[r²SCAN] VWCr3 (Cmcm, #63): product of resistivity and electron mean free path along the least favourable axis = 30.2 ×10⁻¹⁶ Ω m²
[r²SCAN+rVV10] Y2PtSb (Amm2, #38): Y 4d partial density of states at the Fermi level per eV per Y atom = 0.52, Pt 5d partial density of states at the Fermi level per eV per Pt atom = 0.12, Sb 5s partial density of states at the Fermi level per eV per Sb atom = 0.005, Sb 5p partial density of states at the Fermi level per eV per Sb atom = 0.071
[r²SCAN] Y3Pd2Ag (Cmmm): reflectivity at 450 nm = 31 %, reflectivity at 550 nm = 48 %, reflectivity at 633 nm = 55 %, reflectivity at 650 nm = 55 %
[HSE] LN-type ZnSnO3: calculated E_gap = 3.15 eV; vs measured: band gap 3.4 eV